{"formula": "monoclinic aluminum scandium nitride AlScN2", "sg": "C2/m", "case": "+3% biaxial strain in the (100) plane, other dimensions held", "xc": "r2SCAN", "relative permittivity ε_r (electronic contribution, averaged over directions)": 7.276, "directionally averaged long-wavelength refractive index": 2.697}
{"formula": "rhombohedral calcium indium titanium oxide CaIn2TiO6", "sg": "R3", "case": "at 6 GPa", "xc": "r2SCAN+D3(BJ)", "relative permittivity ε_r (electronic contribution, averaged over directions)": 4.512, "directionally averaged long-wavelength refractive index": 2.124, "birefringence Δn (n_e − n_o)": -0.084}
{"formula": "monoclinic Au2 Ga2 S1 Se3", "sg": "Cm", "xc": "r2SCAN+D3(BJ)", "relative permittivity ε_r (electronic contribution, averaged over directions)": 7.048, "directionally averaged long-wavelength refractive index": 2.655}
{"formula": "CsRbPb2STe2", "sg": "Cm", "case": "+3.6% shear strain between [001] and [010]", "xc": "PBEsol", "remark": "doubtful", "relative permittivity ε_r (electronic contribution, averaged over directions)": 7.083, "directionally averaged long-wavelength refractive index": 2.662}